Calculated properties

crystal	space group	functional	E<sub>form</sub> [eV/atom]
thenardite-type Cd<sub>2</sub>SiO<sub>4</sub>	-	r2SCAN	-2.07
SiSF8	P-4	HSE06+D3	-2.46
Zn<sub>4</sub>B<sub>6</sub>O<sub>12</sub>S	I-43m	r2SCAN	-2.26
Be<sub>2</sub>GeS<sub>4</sub>	P-42m	r2SCAN	-0.81